Sc3TlB (Pm-3m), (310) surface by r2SCAN -> specific surface energy 1.5 J m-2
orthorhombic antiperovskite Sr3SiO by r2SCAN -> magnetization M 0.0 μ_B/atom
trigonal Ti2MnS6 (P-3m1) by r2SCAN -> cell volume per atom 20 Å^3/atom
cubic hafnium oxysulfide (P213) by r2SCAN+rVV10 -> computed energy band gap 3.2 eV
cubic YLa3O6 (Ia-3) by r2SCAN -> lattice contribution to the thermal conductivity along a at 300 K (Boltzmann transport, r2SCAN functional) 6.42 W/m-K, b-axis κ_l at T = 300 K obtained by solving the BTE with the r²SCAN functional 6.42 W/m-K, lattice contribution to the c-axis thermal conductivity at 300 K from Boltzmann transport theory at the r2SCAN level 6.42 W/m-K, Λ_50 at 300 K (phonon BTE, r2SCAN) 87.9 nm, isotopically pure average lattice thermal conductivity at 300 K (r2SCAN, BTE) 6.42 W/m-K, four-phonon contribution to the total scattering rate of heat-carrying phonons at 300 K (BTE, r2SCAN) 2.6 %
RbInTe2 (I4/mcm) by derived from AMSET without the carriers' screening of phonons (r2SCAN's bands fitted to HSE06's, with spin-orbit coupling), and from the phonons' Boltzmann equation (r2SCAN+rVV10) -> n-type zT_max at 900 K with κ_lat extrapolated from 300 K 1.016
MAX-phase GaTi2N by anisotropic Eliashberg theory in r2SCAN -> anisotropic Eliashberg T_c (r2SCAN, with any spin-orbit correction) 0.0 K
tetragonal Pt8Ti (I4/mmm) by r2SCAN -> magnetization M 0.0 μ_B/atom
3R-zirconium(II) chloride by HSE06+D3 -> highest zone-centre vibrational wavenumber from HSE06, excluding the LO shift 360 cm^-1, absolute Raman efficiency of the dominant line above 50 cm⁻¹ at the HSE06 level 3621.1 10⁻⁹ per cm and steradian, fraction of the total integrated Raman intensity in the strongest peak (HSE06) 70 %, sum of HSE06 scattering efficiencies of all Raman peaks above 50 cm⁻¹ excluding longitudinal optical phonons 5203.3 10⁻⁹ per cm and steradian, position of the strongest Raman peak (HSE06) 272 cm^-1
orthorhombic La2CN3Cl (Cmmm) by r2SCAN+rVV10 -> density ρ 4.84 g/cm3, formation energy with respect to competing phases -95 meV atom⁻¹, cohesive energy of the solid 6.20 eV atom⁻¹
orthorhombic TlCo2Tb2 (Cmmm) by r2SCAN (remark: 4f moments left out) -> maximum on-site magnetic moment 1.54 μ_B, net magnetization 0.00 T, abs((N_↑ − N_↓)/(N_↑ + N_↓)) at E_F 0.00 %, energy by which FM order is favored over the best competing order -33 meV per magnetic atom
orthorhombic WTlSbO6 (Ima2) by Boltzmann equation in r2SCAN -> off-diagonal fraction κ_OD/κ_L at 300 K (BTE, r2SCAN) 22.17 %, κ_ph anisotropy ratio (max/min, 300 K, r2SCAN-BTE) 1.44, lattice thermal conductivity along the least conductive direction at 300 K (BTE, r2SCAN) 1.41 W/m-K, mean fractional phonon linewidth at T = 300 K from r²SCAN Boltzmann transport calculations 3.95 %, directionally averaged lattice contribution to the thermal conductivity at 300 K (DFT, r2SCAN) 1.69 W/m-K